Computed values

[DFT-r2SCAN] the fcc Ir(111) / 12.1 H atoms per nm² / fcc Ir(111) junction, listed from the bottom up, close-packed rows parallel, the two leads aligned (remark: an idealized interface): net charge per unit area of the H from Bader analysis = -1.2 e/nm²
[RPBE + defect scattering theory] MoSi2 (I4/mmm, tetragonal), Pd-for-Si substitution (Pd_Si) (remark: not checked against measurements; only the initial slope, as a whole at.% may add far less; may not be converged with the cell's size): Tr(Δρ0)/(3c) (c → 0) = 178 μΩ cm per at.%